Simulation summary

| Crystal | Space group | Theory | Calculated band gap [eV] | expt. |
|---|---|---|---|---|
| rhombohedral Al3GaAs4 | #160 | DFT (LDA) | 1.17 | Ga0.25Al0.75As (alloy, F-43m): band gap = 2.0 eV (300 K, indirect, Schottky barrier photoresponse) |
| orthorhombic Rb2Se3 | #36 | DFT-PBE | 0.67 | - |